{"compound": "gas-phase dissociative ionization e⁻ + InMe2(OtBu) → InMe(OtBu)⁺ + CH3 + 2 e⁻", "method": "PBE0-D3(BJ)//ωB97X-D3(BJ)", "remark": "not checked against measurements", "thermochemical threshold energy at 0 K [eV]": 8.80}
{"compound": "F-exchanged Si(100)-(2×1):H (one H per dimer atom) with 5.1 H per nm² converted to F", "system": "removal of one surface atom as SiF(g), 1.18 nm² supercell", "method": "r²SCAN+rVV10", "remark": "not checked against measurements; an upper bound", "removal energy (at the easiest site found, with any ligands taken from the surface) [eV]": 6.10}
{"compound": "bare Co(0001)", "system": "ordered monolayer of the amine C8H19N (R-NH2 → RNH2*, R = octyl), 4.76 molecules per nm², 1 per cell", "method": "rev-vdW-DF2", "remark": "this kind of calculation missed its lab check; such tilts were far too large", "tilt of the tails from the surface normal [degrees]": 33}
{"compound": "gas-phase dissociation TiEtCl3⁺ → TiCl3⁺ + C2H5", "method": "ωB97M-V//ωB97X-D3(BJ)", "remark": "not checked against measurements", "dissociation energy at 0 K [eV]": 1.84}
{"compound": "SiOCH model surface of methylated a-SiO2 (2.8 Si-CH3/nm², 1.4 OH/nm²)", "system": "reaction O-H* + MoCl5 → O-MoCl4* + HCl at a full inhibitor layer of butylphosphonic acid (bound by BuPO3H2 + OH* → PC4H10O3* + H2O; 0.7 per nm²), surface cell area 1.45 nm²", "method": "rev-vdW-DF2//r²SCAN+rVV10", "remark": "not checked against measurements; one patch of a glass that a learned potential made; the slab may have a lower form", "transition-state energy (relative to the separated reactants) [eV]": 1.59, "activation barrier (from the adsorbed state) [eV]": 2.89, "shift of the transition-state energy by the inhibitor (inhibited less uninhibited surface, each at its best site) [eV]": 1.65, "reaction energy (from the separated reactants to the adsorbed products) [eV]": 0.59, "reaction energy (from the separated reactants to the separated products) [eV]": 0.92}
{"compound": "amorphous InGaZnO4 of low density (5.53 g/cm³)", "system": "Ga atom (bonded to 4 O at 1.84 to 1.89 Å), defect-free, quenched sample 4", "method": "DFT (r2SCAN)", "remark": "such values missed their lab check; a learned potential made the glass", "quadrupole coupling C_Q of ⁷¹Ga [MHz]": 14.6, "field-gradient asymmetry η": 0.14}
{"compound": "ZrAl3(101) slab", "space_group": "I4/mmm", "system": "outer planes as cut: Al/Al/Al/Al at depths of 0.0/0.5/1.0/1.5 Å, number 2 by rising energy of 2 such terminations, which differ deeper down, axes: 4.0 × 4.0 × 17.3 Å", "method": "optB88-vdW//rev-vdW-DF2", "remark": "not checked against measurements", "work function [eV]": 4.23, "experimental value": "ZrAl3 (phase not stated): work function 3.31 eV (1400 K, approximate)"}
{"compound": "SnF4(001)", "system": "ligand transfer F* + Al(CH3)3 → CH3* + AlF(CH3)2, which hands CH3 to a top Sn atom (originally bonded to 6 F), 1.65 nm² cell", "method": "r²SCAN+rVV10", "Bader charge of the reacting Sn atom at the transition state [e]": 2.83, "Bader charge of the reacting F atom at the transition state [e]": -0.78, "Bader charge of the reacting Al atom at the transition state [e]": 2.41, "Bader charge of the reacting C atom at the transition state [e]": -0.71}
{"compound": "H on O's site in a stack of orthorhombic Hf0.5Zr0.5O2 between W(001) electrodes with 6.0 more O per nm²", "system": "1.2 Å from the electrode's outer plane at interface 1, at a site bonded to 1 W + 2 Zr, 7.5×10¹³ per cm²", "method": "DFT (r2SCAN)", "remark": "one site in one model; the defect moves or rebonds away from this site; includes another atom's leaving its site; includes a wider rearrangement of the stack; only its sign was checked against measurements", "shift of the electron barrier (positive if the effective work function rises) [eV]": -0.07}
{"compound": "CO adsorbed on the W(110) surface", "method": "rev-vdW-DF2", "shortest bond from adsorbate C to surface W [Å]": 2.00, "shortest bond from adsorbate O to surface W [Å]": 2.23, "C-O bond length within the adsorbate [Å]": 1.26}
{"compound": "Ni2Si", "space_group": "Pnma", "method": "DFT (r2SCAN)", "remark": "not checked against measurements", "product ρλ of resistivity and mean free path (constant mean free path, along a) [×10⁻¹⁶ Ω m²]": 10.6, "product ρλ of resistivity and mean free path (constant mean free path, along b) [×10⁻¹⁶ Ω m²]": 11.5, "product ρλ of resistivity and mean free path (constant mean free path, along c) [×10⁻¹⁶ Ω m²]": 12.4, "product ρλ of resistivity and mean free path (constant mean free path, averaged over directions) [×10⁻¹⁶ Ω m²]": 11.5}
{"compound": "Ir(CO)⁻ formation through loss of neutral NO in DEA to gaseous Ir(CO)(NO)", "method": "PBE0-D3(BJ)//ωB97X-D3(BJ)", "remark": "not checked against measurements", "thermochemical threshold energy at 0 K [eV]": 1.40}
{"compound": "gas-phase reaction between Zn(C2H5)2 and atomic H yielding Zn(C2H4)(C2H5) and H2 by abstraction", "method": "ωB97X-D3(BJ)", "C-H distance (reacting bond in the first reactant) [Å]": 1.10, "C-H Mayer bond order (reacting bond in the first reactant)": 0.98, "Hirshfeld charge on the Zn in the first reactant [e]": 0.48, "Hirshfeld charge on the C at the reaction site in the first reactant [e]": -0.14}
{"compound": "fluorinated monoclinic HfO2(-111) with a surface F density of 18.3 × 10¹⁴ cm⁻²", "system": "C atom (bonded to 3 H and Si; one of 2 alike) of intact adsorbed SiMe2(NMe2)2, coverage = 0.76/nm2", "method": "r²SCAN on r²SCAN+rVV10 geometries", "remark": "the surface is metastable, as it has a lower form; a bond of the surface opens", "Bader charge of C (ground state) [e]": -0.79, "Bader charge of C (with the core hole, counting its charge) [e]": -1.39, "adsorbate's gain of Bader electrons with the core hole (which overstates the charge transfer)": 0.08, "range of the initial-state C 1s shifts over the like atoms (highest less lowest) [eV]": 0.25}
{"compound": "A-La2O3", "system": "Si substitutional on La (SiLa), lowest-energy configuration for each charge state", "method": "hybrid DFT (HSE06)", "remark": "not checked against measurements", "lowest principal value of the elastic dipole (positive if it expands the crystal) (charge +1, Fermi level at the valence band top) [eV]": -9.6, "middle principal value of the elastic dipole (positive if it expands the crystal) (charge +1, Fermi level at the valence band top) [eV]": -9.6, "highest principal value of the elastic dipole (positive if it expands the crystal) (charge +1, Fermi level at the valence band top) [eV]": 4.8}
{"compound": "ScF3(100) at its fivefold site", "system": "reaction Sc* + 3 F* + SiBr4(g) → Sc vacancy + ScF2Br(g) + SiFBr3(g) at a top Sc atom (originally bonded to 5 F), 1.62 nm² supercell", "method": "RPBE//r²SCAN+rVV10", "remark": "r2SCAN+rVV10 missed its lab check on which materials etch; the vacancy's form may be peculiar to r2SCAN+rVV10", "overall reaction energy per atom removed [eV]": 4.29}
{"compound": "an isolated pair of neutral B and Pd atoms", "system": "lowest electronic state found, spin-unrestricted", "method": "scalar-relativistic r²SCAN", "net number of unpaired spins (1.5 Å apart)": 1}
{"compound": "YPd2Si2", "space_group": "I4/mmm", "system": "after r2SCAN structural relaxation", "method": "DFT-PBEsol", "ballistic conductance per area (across the (001) plane) [×10¹⁵ S/m²]": 0.825, "ballistic conductance per area (across the (100) plane) [×10¹⁵ S/m²]": 0.569, "ballistic conductance per area (across the (110) plane) [×10¹⁵ S/m²]": 0.551, "ballistic conductance per area (across the (101) plane) [×10¹⁵ S/m²]": 0.631, "ballistic conductance per area (across the (111) plane) [×10¹⁵ S/m²]": 0.580}
{"compound": "amorphous In-Ga-Zn oxide (In:Ga:Zn = 5:1:3)", "system": "O atom (bonded to 3 In and 1 Zn; 3.43 Å from the defect) at an O vacancy (charge 0; the missing O was bonded to 3 In; nearest metals In at 2.0 Å, Zn at 2.2 Å, In at 2.4 Å, In at 2.5 Å and In at 2.9 Å)", "method": "DFT (r2SCAN)", "remark": "such values missed their lab check; a learned potential made the glass; the structure isn't a minimum in HSE06; it may ionize in a larger cell", "quadrupole coupling C_Q of ¹⁷O [MHz]": 1.34, "field-gradient asymmetry η": 0.86}
{"compound": "Al(NH2)⁺ + F + 2e⁻ channel in electron ionization of gaseous AlF(NH2)", "method": "CCSD(T)//ωB97X-D3(BJ)", "remark": "not checked against measurements", "thermochemical threshold energy at 0 K [eV]": 13.40}
{"compound": "the intermediate in the aqueous cleavage of the Si-C bond of Si(OSiH3)2(OH)-CH3 (a cluster model of a low-k organosilicate) by OH⁻", "system": "3 further explicit waters, etchant at 1 mol/L, associative path; at this point: adduct", "method": "B3LYP-D4/C-PCM", "Si-C distance (bond to the leaving group) [Å]": 1.879}
{"compound": "reaction 1/2 [Cu(Me-amd)]2(g) + 8/3 [AlH(CH3)2]2(g) → CuAl(s) + 1/3 Al(Me-amd)(CH3)2(g) + 2/3 AlH2(Me-amd)(g) + 10/3 Al(CH3)3(g) + 2 H2(g)", "system": "Me-amd: N,N'-dimethylacetamidinate", "method": "rev-vdW-DF2", "remark": "this method missed its lab check, putting depositions too far uphill", "electronic reaction energy [eV]": -0.14, "reaction free energy with each gas at 1 bar (200 °C) [eV]": -2.68, "reaction free energy with each gas at 1 bar (300 °C) [eV]": -3.16, "reaction free energy with each gas at 1 bar (400 °C) [eV]": -3.65}
{"compound": "HfO2 in the polar orthorhombic Pca2_1 structure with Zr replacing 25% of the cations, the dopants filling adjacent (001) cation planes of the polar phase in turn", "system": "relaxed lattice, Hf24Zr8O64 simulation cell", "method": "DFT-PBEsol", "mean static permittivity (at fixed strain)": 23.2, "static permittivity along the long axis a (at fixed strain)": 20.6, "static permittivity along b (at fixed strain)": 25.8, "static permittivity along the polar axis c (at fixed strain)": 23.3}
{"compound": "Ru adatom on free-standing graphene with a divacancy", "system": "relaxed adsorption geometry", "method": "r²SCAN+rVV10", "remark": "this method missed its lab check", "distance from the sheet's mid-plane [Å]": 0.84}
{"compound": "ruthenium cluster (n = 5) on a bare TiN(100) substrate", "system": "lowest total energy among the structures sampled, no cluster-surface reaction", "method": "RPBE", "remark": "the same calculation in r2SCAN+rVV10 missed its lab check", "binding energy per atom against isolated adatoms (positive if bound) [eV]": 1.11, "energy to detach one atom as an isolated adatom [eV]": 2.14, "energy per atom relative to the bulk metal [eV]": 1.72, "binding energy per atom against free atoms (positive if bound) [eV]": 4.26, "energy to split into adsorbed clusters of 3 and 2 atoms [eV]": 2.53}
{"compound": "free-standing Hf0.5Zr0.5O2 slab (parent phase: polar orthorhombic Pca21, orientation: (001), cation layers: 6)", "system": "polar along c, alternating Hf/Zr cation planes, 26 Å² surface cell with 2 H2O added per face, faces named after the polarization direction as cut", "method": "r²SCAN+rVV10", "remark": "not checked against measurements; the film left that phase as it relaxed, and what it became depends on the search", "excess energy per surface area (mean of both faces, relative to the crystal and free H2O at 0 K) [J/m²]": -0.088, "energy relative to the bulk monoclinic (P21/c) phase and free H2O at 0 K [meV per cation]": 15.1}
{"compound": "non-crystalline In–Ga–Zn oxide with [In]:[Ga]:[Zn] = 1:1:2", "system": "O atom (bonded to 1 Ga and 2 Zn; 2.79 Å from the defect) at an O vacancy (charge 0; the missing O was bonded to 2 In and 2 Zn; nearest metals Zn at 1.7 Å, In at 1.7 Å, In at 2.3 Å, Zn at 3.0 Å and Ga at 3.5 Å)", "method": "HSE06 on r²SCAN geometries", "remark": "such values missed their lab check; a learned potential made the glass; the structure isn't a minimum in HSE06", "quadrupole coupling C_Q of ¹⁷O [MHz]": 4.88}
{"compound": "initially clean RuAl(110) after adsorption of 23.9 O atoms per nm²", "system": "removal of one surface atom as Ru(g), 1.00 nm² supercell", "method": "RPBE//r²SCAN+rVV10", "remark": "not checked against measurements; a rebuilt layer, which a real surface needn't reach; an upper bound; r2SCAN+rVV10's magnetism here may be an artefact", "removal energy (at the easiest site found, with any ligands taken from the surface) [eV]": 6.92}
{"compound": "gaseous As(CF3)", "system": "name: (trifluoromethyl)arsenic", "method": "ωB97M-V//ωB97X-D3(BJ)", "As 4p share of the extra electron's orbital in the relaxed anion [%]": 93, "root-mean-square radius of the extra electron's orbital in the relaxed anion [Å]": 1.8}
{"compound": "2H-phase WS2 (P63/mmc) with 12.5% substitution of V for W (dopant density 2.3×10²¹ cm⁻³)", "system": "ordered uncharged dopants in a bulk layered crystal, r2SCAN+rVV10-optimized lattice of the undoped material, spin-orbit effects ignored", "method": "LAK on r²SCAN+rVV10 geometries", "remark": "not checked against measurements", "shift on doping of the lowest level into which the valence band edge splits [eV]": -0.874, "spectral weight of the lowest level into which the valence band edge splits [%]": 8, "shift on doping of the second-lowest level into which the valence band edge splits [eV]": 0.268, "spectral weight of the second-lowest level into which the valence band edge splits [%]": 91}
{"compound": "non-crystalline In–Ga–Zn oxide with [In]:[Ga]:[Zn] = 2:3:1", "system": "In atom (with a share of the trapped electrons; neighbours O at 2.19, 2.21, 2.35 and 2.39 Å; nearest metal Ga at 2.83 Å; 3.14 Å from the defect) at interstitial H (charge -1; as a hydroxyl; nearest metals Ga at 2.5 Å, Ga at 2.6 Å, Ga at 2.6 Å, In at 2.9 Å and In at 2.9 Å)", "method": "HSE06 ΔSCF on r²SCAN geometries", "remark": "not checked against measurements; a learned potential made the glass; it may ionize in a larger cell; metals trap two of the electrons, and in HSE06 such forms are almost never as stable as charge +1; without the cell's charged background, about 0.2 eV higher per unit of positive charge", "core-level In 3d binding-energy shift (relative to its element's mean in the defect-free film) [eV]": -0.71}
{"compound": "monoclinic ZrO2", "space_group": "P21/c", "system": "interstitial H, charge +1, no free-carrier scattering, 1e20 defects/cm³, axes a < b < c", "method": "PBEsol (partly with r²SCAN force constants) + T-matrix and Boltzmann transport", "remark": "the same calculation in r2SCAN missed its lab check on dopants that give free carriers; the defect's scattering is probably a little low; the host's anharmonic force constants fit less well than usual", "lattice thermal conductivity at 300 K (along a) [W/(m K)]": 10.0, "lattice thermal conductivity at 300 K (along b) [W/(m K)]": 12.0, "lattice thermal conductivity at 300 K (perpendicular to a and b) [W/(m K)]": 8.95}